{"compound": "GaB2As2Sb", "space_group": "Imm2", "system": "+1% biaxial strain in the (100) plane", "method": "r2SCAN+rVV10", "mean density of states in a window of roughly ±0.2 eV centred on E_F [states/eV per atom]": 0.114, "energy difference ΔE with respect to the unstrained lattice [meV/atom]": 2.200, "average in-plane stress (σ_xx + σ_yy)/2 (tensile > 0) [GPa]": 2.048}
{"compound": "RuCu3Al5", "space_group": "I-4m2", "system": "-2.4% uniaxial strain along [100]", "method": "DFT-PBEsol", "mean density of states in a window of roughly ±0.2 eV centred on E_F [states/eV per atom]": 0.465, "energy difference ΔE with respect to the unstrained lattice [meV/atom]": 2.426, "uniaxial stress (tension positive) [GPa]": -1.799}
{"compound": "Cd1 Hg1 Se4 Sn2", "space_group": "P2/m", "system": "on the lattice of Sn2CdHgS4", "method": "BLYP", "mean density of states in a window of roughly ±0.2 eV centred on E_F [states/eV per atom]": 0.191}
{"compound": "Ag8Zr", "space_group": "I4/mmm", "method": "HSE12", "mean density of states in a window of roughly ±0.2 eV centred on E_F [states/eV per atom]": 0.458}
{"compound": "Ag2 As1 Pd5", "space_group": "I4/mmm", "method": "DFT-PBEsol", "mean density of states in a window of roughly ±0.2 eV centred on E_F [states/eV per atom]": 0.499}
{"compound": "Sr2Pd4As3Sb", "space_group": "P-4m2", "method": "DFT-r2SCAN", "mean density of states in a window of roughly ±0.2 eV centred on E_F [states/eV per atom]": 0.479}
{"compound": "Sc4PTe4", "space_group": "I4/m", "method": "vdW-DF-C09", "mean density of states in a window of roughly ±0.2 eV centred on E_F [states/eV per atom]": 0.457}
{"compound": "Ga1 Mg1 Pt1", "space_group": "P-6m2", "method": "SCAN+rVV10", "mean density of states in a window of roughly ±0.2 eV centred on E_F [states/eV per atom]": 0.304, "avg. Fermi velocity v_F [10⁵ m/s]": 7.771, "ΔE (vs. I4mm phase) [meV/atom]": -55.61}
{"compound": "Si2S3Se", "space_group": "Fmm2", "system": "at 12 GPa", "method": "HSE06+D3(BJ)", "mean density of states in a window of roughly ±0.2 eV centred on E_F [states/eV per atom]": 0.268}
{"compound": "Ge1 Si1 V1", "space_group": "P3_112", "method": "DFT-r2SCAN", "mean density of states in a window of roughly ±0.2 eV centred on E_F [states/eV per atom]": 0.561}
{"compound": "C1 N1 Nb1 Y1", "space_group": "P-6m2", "method": "DFT-r2SCAN", "mean density of states in a window of roughly ±0.2 eV centred on E_F [states/eV per atom]": 0.374}
{"compound": "Al1 Nb4 Ti5", "space_group": "P4/mmm", "method": "optB86b-vdW", "mean density of states in a window of roughly ±0.2 eV centred on E_F [states/eV per atom]": 1.697}
{"compound": "Cr2 Ir1", "space_group": "Cmcm", "system": "+3% biaxial strain in the (001) plane", "method": "DFT-PBEsol", "remark": "doubtful: the average over energy may be far from the value at the Fermi level itself, and can even change the other way", "mean density of states in a window of roughly ±0.2 eV centred on E_F [states/eV per atom]": 1.180}
{"compound": "C1 N4 Nb5", "space_group": "R-3m", "system": "at 3 GPa", "method": "DFT-PBEsol", "remark": "doubtful", "mean density of states in a window of roughly ±0.2 eV centred on E_F [states/eV per atom]": 0.477}
{"compound": "B3 Ru2", "space_group": "P6_3/mmc", "system": "at 10 GPa", "method": "DFT-r2SCAN", "mean density of states in a window of roughly ±0.2 eV centred on E_F [states/eV per atom]": 0.182}
{"compound": "Pt2ZnGe2", "space_group": "P-3m1", "system": "at 8 GPa", "method": "DFT-r2SCAN", "mean density of states in a window of roughly ±0.2 eV centred on E_F [states/eV per atom]": 0.369, "C11 [GPa]": 134.4, "C12 [GPa]": 246.8, "C13 [GPa]": 157.7, "C33 [GPa]": 238.1, "C44 [GPa]": 36.52}